Calculated properties

Q: What does DFT (PBE) give for an OsRuAl₄(100) slab (C2/m) (slab thickness = 16.7 Å) (remark: doubtful: it includes the strain energy of another functional's geometry)?
A: The surface energy γ is 1.8 J m-2.